Computed values

Compound & Symmetry & Functional & Atomic volume [Å³ per atom] \\
\hline
InAl4Sb5 & Cm & DFT-r2SCAN & 30.5 \\